First-principles data

D019 WIr₃ in P6₃/mmc, hexagonal
functional: LDA
near-Fermi-level density of states (DOS, window half-width ≈ 0.4 eV): 0.564 states/eV per atom

HfMnIr2 in Pmmm, neutral Ir vacancy (site 1 of 2), 32-atom cell
functional: PBEsol+DMFT
largest local d moment surviving at long times in the paramagnet: 3.713 μ_B
largest unscreened (instantaneous) d-shell local moment: 3.853 μ_B